At the HSE level, an O vacancy close to the interface between SiO2 and 4H-SiC(1-100) (d = 0.3 Å from interface 2 into a-SiO2, local coordination 2 × Si) (remark: one site in one model; this method missed its lab check) shows an E(+2/0) − E_V in terms of the 4H-SiC valence band edge of 0.22 eV, an E_C − E(+2/0) for 4H-SiC of 2.91 eV, a +2/0 trap level above the valence band edge of amorphous SiO2 of 2.71 eV and a separation between the amorphous SiO2 conduction-band edge and the +2/0 trap level, E_C − E_t of 4.76 eV.

At the r²SCAN level, Cu replacing Cd at the coherent twin interface with (111) twin plane in cadmium telluride (F-43m, #216) (rotational twin, charge state -1) (remark: not checked against measurements) shows a dopant segregation energy at the site closest to the fault plane, taken from the side of the polar fault with the lower dopant energy, negative values meaning segregation is favored of 0.023 eV and a dopant segregation energy at the most favorable site near the fault, taken from the side of the polar fault with the lower dopant energy, negative values meaning segregation is favored of 0.001 eV.

According to HSE, polar o-HfO2 co-doped on the cation sublattice with Y (3.12%) and Ta (3.12%) (stress-free, one Hf30YTaO64 SQS, monodomain, 1 = long axis, 3 = polarization direction with fluorite as the nonpolar reference) (remark: not checked against measurements) has a piezoelectric strain constant d33 of -1.7 pm/V, a piezoelectric strain constant d31 of -4.3 pm/V, a piezoelectric strain constant d32 of -1.4 pm/V, a piezoelectric strain constant d15 of -3.5 pm/V, a piezoelectric strain constant d24 of 5.6 pm/V and an effective d33,f of a film clamped by its substrate, along c of -3.24 pm/V.

According to scalar-relativistic r2SCAN, an isolated pair of neutral B and Ir atoms (lowest electronic state found, spin-unrestricted) has a ⟨S²⟩(R = 0.5 Å) of 0.00, a ⟨S²⟩(R = 0.6 Å) of 0.00, a ⟨S²⟩(R = 0.7 Å) of 0.00, a ⟨S²⟩(R = 0.8 Å) of 2.00, a ⟨S²⟩(R = 0.9 Å) of 0.34 and a ⟨S²⟩(R = 1 Å) of 0.00.

At the HSE06-D3(BJ)//r2SCAN+rVV10 level, the reaction SbH3(g) → SbH2* + H* (dissociative adsorption) at the two atoms of one dimer (bare Si and bare Si) on adsorbate-free Si(001)-(2×1) (in-plane supercell area 2.36 nm²) (remark: not checked against measurements) shows a binding energy before reaction (negative if bound) of -1.21 eV and a ΔE_rxn from the separated reactants to the product of -2.80 eV.

According to r2SCAN-D4//ωB97X-D3(BJ), the reaction MoCl2(CO)3(g) + e⁻ → MoCl(CO)3⁺(g) + Cl(g) + 2e⁻ (remark: not checked against measurements; a ground state's spin is unsure) has a thermochemical threshold at 0 K of 11.63 eV.

At the r2SCAN with HSE06 band edges level, Ru on La's site in hexagonal La2O3 (P-3m1) (remark: less sure for a partly filled d or f shell; r2SCAN misplaces the host's 4f levels; an unsure finite-size correction; the carriers may be the host's own; a charge may not be stable; the host's gap may be too narrow) shows a (5+/3+) level relative to the valence band maximum of 0.60 eV and a (5+/3+) level's depth below the conduction band minimum of 4.68 eV.

At the r2SCAN+rVV10 level, Al on Ge's site in cristobalite-like GeSe2 (I-42d) shows a N_unpaired (q = 0) of 1 and a N_unpaired (q = -1) of 0.0.